Computed values

formula	symmetry	functional	remark	alloy formation enthalpy from the P42/mbc parent compounds SeO₂ and TeO₂ [meV per atom]
Te₃SeO₈	Ama2, No. 40	rVV10	doubtful: the cell and its end members may not have kept one structure	-0.351